{"formula": "rhombohedral Fe₃Si₂", "sg": "R3̄m", "case": "-2.25% biaxial strain parallel to (0001), zero out-of-plane strain", "xc": "DFT (r2SCAN)", "remark": "doubtful", "elastic strain energy [meV per atom]": 20.25, "mean in-plane stress σ∥ (positive = tensile) [GPa]": -11.30}
{"formula": "tetragonal zircon BiVO₄", "case": "under uniaxial strain of +1.5% in the [001] direction", "xc": "DFT (LDA)", "elastic strain energy [meV per atom]": 2.185, "longitudinal stress in uniaxial tension (+) or compression (−) [GPa]": 3.436}
{"formula": "rhombohedral Sn₃Ge₁₂Si", "sg": "R3m", "case": "(0001)-plane biaxial strain: -1.6%", "xc": "DFT-PBEsol", "remark": "doubtful", "elastic strain energy [meV per atom]": 5.646}
{"formula": "trigonal Ga₄Al₄Sb₅As₃", "sg": "P3m1", "case": "(112̄0)-plane biaxial strain: -2.25%", "xc": "PET-MAD-S 1.6+D3(BJ) (machine-learned potential)", "elastic strain energy [meV per atom]": 10.37, "mean in-plane stress σ∥ (positive = tensile) [GPa]": -2.852}
{"formula": "trigonal SnZnSSe", "sg": "P3m1", "case": "(0001)-plane biaxial strain: +3%", "xc": "r²SCAN+rVV10", "remark": "doubtful: two programs disagree under rev-vdW-DF2", "elastic strain energy [meV per atom]": 15.28}
{"formula": "tetragonal Ge₇Si", "sg": "P4̄m2", "case": "under uniaxial strain of -1% in the [100] direction", "xc": "Tersoff (force field)", "elastic strain energy [meV per atom]": 1.005, "longitudinal stress in uniaxial tension (+) or compression (−) [GPa]": -1.449}
{"formula": "N", "sg": "P-1", "case": "+1.5% uniaxial strain along [010], other dimensions held", "xc": "rev-vdW-DF2", "elastic strain energy [meV per atom]": -0.354, "longitudinal stress in uniaxial tension (+) or compression (−) [GPa]": 0.083}
{"formula": "Mg2GeSiO6", "sg": "Cc", "case": "+2.4% uniaxial strain along [001], other dimensions held", "xc": "MACE-MPA-0 (machine-learned potential)", "elastic strain energy [meV per atom]": 4.198, "longitudinal stress in uniaxial tension (+) or compression (−) [GPa]": 4.982}
{"formula": "Ba2LaTaO6", "sg": "P21/c", "case": "+1.2% biaxial strain in the (010) plane", "xc": "PET-MAD-S 1.6 (machine-learned potential)", "remark": "doubtful", "elastic strain energy [meV per atom]": 3.040, "mean in-plane stress σ∥ (positive = tensile) [GPa]": 2.500}
{"formula": "monoclinic Mg₄La₄N₄SO₃", "sg": "Cm", "case": "+4.5% biaxial strain parallel to (001), zero out-of-plane strain", "xc": "PET-OMAD-S+D3(BJ) (machine-learned potential)", "elastic strain energy [meV per atom]": 35.27, "mean in-plane stress σ∥ (positive = tensile) [GPa]": 6.439}
{"formula": "monoclinic MnFeCo₃PtNi₂", "sg": "P2/m", "case": "+3.6% biaxial strain parallel to (001), zero out-of-plane strain", "xc": "PET-OMat-S (machine-learned potential)", "elastic strain energy [meV per atom]": 36.96, "mean in-plane stress σ∥ (positive = tensile) [GPa]": 12.77}
{"formula": "tetragonal Nb₃Si₂", "sg": "P4/mbm", "case": "(100)-plane biaxial strain: -0.8%", "xc": "MACE-MPA-0 (machine-learned potential)", "elastic strain energy [meV per atom]": 2.439, "mean in-plane stress σ∥ (positive = tensile) [GPa]": -3.159}
{"formula": "monoclinic LuScTa₂O₈", "sg": "P2", "case": "(100)-plane biaxial strain: +1.5%", "xc": "MACE-MPA-0 (machine-learned potential)", "elastic strain energy [meV per atom]": 3.601, "mean in-plane stress σ∥ (positive = tensile) [GPa]": 3.141}
{"formula": "monoclinic RuO₄", "sg": "C2/c", "case": "-3% biaxial strain parallel to (100), zero out-of-plane strain", "xc": "rev-vdW-DF2", "elastic strain energy [meV per atom]": 4.203, "mean in-plane stress σ∥ (positive = tensile) [GPa]": -1.149}
{"formula": "trigonal PdAu₃Sn₆", "sg": "P3m1", "case": "(0001)-plane biaxial strain: -1.6%", "xc": "DFT-PBEsol", "elastic strain energy [meV per atom]": 4.893, "mean in-plane stress σ∥ (positive = tensile) [GPa]": -1.897}
{"formula": "orthorhombic Ta₂Ir₅Co", "sg": "Amm2", "case": "+1% biaxial strain parallel to (001), zero out-of-plane strain", "xc": "PET-OMat-S (machine-learned potential)", "elastic strain energy [meV per atom]": 6.607, "mean in-plane stress σ∥ (positive = tensile) [GPa]": 7.066}
{"formula": "orthorhombic InSb", "sg": "Cmcm", "case": "(100)-plane biaxial strain: +2%", "xc": "DFT (r2SCAN)", "remark": "doubtful", "elastic strain energy [meV per atom]": 5.672}
{"formula": "anti-rutile Ti₂N", "case": "sheared by +4.5% between the [110] and [001] axes", "xc": "GFN1-xTB (tight binding)", "elastic strain energy [meV per atom]": 6.632, "shear stress [GPa]": 3.811}
{"formula": "alpha-cristobalite GeO2", "sg": "P41212", "case": "-0.8% uniaxial strain along [110]", "xc": "DFT-PBEsol", "elastic strain energy [meV per atom]": 0.076, "longitudinal stress in uniaxial tension (+) or compression (−) [GPa]": -0.236}
{"formula": "La3Ni4Ga2", "sg": "C2/m", "case": "+1.6% biaxial strain in the (100) plane, other dimensions held", "xc": "DFT-PBEsol", "elastic strain energy [meV per atom]": 5.527, "mean in-plane stress σ∥ (positive = tensile) [GPa]": 3.045}
{"formula": "trigonal Ba₃SSe₂", "sg": "P3̄m1", "case": "(112̄0)-plane biaxial strain: +1%", "xc": "MACE-MPA-0 (machine-learned potential)", "elastic strain energy [meV per atom]": 1.770, "mean in-plane stress σ∥ (positive = tensile) [GPa]": 0.777}
{"formula": "orthorhombic Ru₆In₅Sn", "sg": "Cmmm", "case": "(001)-plane biaxial strain: -2%", "xc": "MACE-MPA-0 (machine-learned potential)", "elastic strain energy [meV per atom]": 10.20, "mean in-plane stress σ∥ (positive = tensile) [GPa]": -4.812}
{"formula": "tetragonal Mo₅Ni₄", "sg": "I4/mmm", "case": "under uniaxial strain of -1% in the [110] direction", "xc": "PET-OMat-S (machine-learned potential)", "elastic strain energy [meV per atom]": 0.784, "longitudinal stress in uniaxial tension (+) or compression (−) [GPa]": -1.661}
{"formula": "rhombohedral Pb₂ScBiO₆", "sg": "R3̄", "case": "under uniaxial strain of +0.75% in the [0001] direction", "xc": "DFT-PBEsol", "elastic strain energy [meV per atom]": 0.301, "longitudinal stress in uniaxial tension (+) or compression (−) [GPa]": 0.862}